formula, space group, functional, average DOS within approximately ±0.4 eV of the Fermi level [states/eV per atom]
Bi1 Cu3 Sn2, P6_3/mmc, SG4, 0.399